Ba3Pu2O5S2 [Cmcm] by r2SCAN meta-GGA => E_form -3.0 eV per atom
ClNNp [R-3m] by r2SCAN+rVV10 => E_form -2.0 eV per atom
Rb2BiMg3F12 [R-3m] by r2SCAN meta-GGA => E_form -3.2 eV per atom
Cl6CsNp [P-1] by r2SCAN+rVV10 => E_form -2.1 eV per atom
Ir2La4Sb [Cmcm] by r2SCAN meta-GGA => E_form -1.0 eV per atom
NiAuI4 [C2/m] by r2SCAN+U+rVV10 => E_form -0.1 eV per atom
C15 V2Zr by B3LYP => E_form -0.1 eV per atom
IrLi2O3 [C2/c] by r2SCAN meta-GGA => E_form -1.6 eV per atom
BaO5Sm2Zn [Pnma] by r2SCAN0 => E_form -3.1 eV per atom
Co3V [P63/mmc] by PBE0 => E_form -0.1 eV per atom
Cu3F12K4Pd [P42/mmc] by r2SCAN+U => E_form -2.3 eV per atom
GaNY3 [Cmcm] by r2SCAN meta-GGA => E_form -1.1 eV per atom